{"formula": "polar HfO2 with an O3c vacancy next to Sc (Δμ(O) = −2.6 eV)", "xc": "VASP (HSE06 single points, Freysoldt)", "remark": "Fermi level 2 eV below the conduction edge", "formation energy [eV]": 2.79}